* K3GaO3 [C2/m], (11-1) surface: r²SCAN γ_surf 0.4 J/m^2
* Bi2TeSe2 [Pnma], (201) surface: r²SCAN+rVV10 γ_surf 0.3 J/m^2
* BaZnPF(201) surface [P4/nmm, tetragonal]: r²SCAN γ_surf 0.7 J/m^2
* Nb5N6(11-23) surface [P63/mcm, hexagonal]: r²SCAN γ_surf 2.1 J/m^2
* TiRu6P4(11-21) surface [P-6m2, hexagonal]: r²SCAN γ_surf 2.1 J/m^2
* cubic perovskite PbHfO3(100) surface: r²SCAN γ_surf 0.8 J/m^2
* NbO(PO4) [Cc, monoclinic], (11-1) facet: r²SCAN γ_surf 1.0 J/m^2
* B1 BeTe(100) surface: r²SCAN (remark: perhaps lowered by a distortion) γ_surf 0.0 J/m^2
* rhombohedral BaTiO3 [R3m], (12-32) surface: r²SCAN γ_surf 1.1 J/m^2
* Sc2Ni(110) surface [Fd-3m, cubic], no spin: r²SCAN+rVV10 γ_surf 1.7 J/m^2
* ZrMo7(103) surface [P4/mmm, tetragonal]: r²SCAN γ_surf 3.1 J/m^2
* Ag2CuSbTe4(114) surface [I-42m, tetragonal]: r²SCAN+rVV10 γ_surf 0.4 J/m^2
* Y2Ge5 [Pmmn], (114) surface: r²SCAN γ_surf 0.9 J/m^2
* V3GaN(001) surface [Cmcm, orthorhombic]: r²SCAN γ_surf 2.1 J/m^2
* BeSnP2 [I-42d], (102) surface: r²SCAN γ_surf 1.0 J/m^2
* AgZn2InTe4(102) surface [I-42m, tetragonal]: r²SCAN γ_surf 0.3 J/m^2